First-principles data

With r2SCAN+rVV10, we obtain for a free-standing (112) slab of tetragonal (P42/nmc) Hf0.5Zr0.5O2 with 8 cation layers (cations ordered in alternating Hf and Zr planes, 3 HCl added to each face of the 37 Å² surface cell, Miller indices for a 3.6 × 3.6 × 5.2 Å cell) (remark: not checked against measurements; it may have no barrier to the lower form; sensitive to the arrangement of H; only metastable) a mean bond length of OH bound to 3 cations (at the face with the higher vacuum level) of 2.27 Å, a mean Bader charge of OH bound to 3 cations (at the face with the higher vacuum level) of -0.70 e, a mean bond length of H2O bound to 1 cation (at the face with the higher vacuum level) of 2.15 Å and a mean Bader charge of H2O bound to 1 cation (at the face with the higher vacuum level) of 0.01 e.